Ga5Zn6 (C2/m) by DFT (r2SCAN) → L* (CIELAB colour) 94, redness (a*) 0.00, colour coordinate b* -1, CIELAB chroma C* 1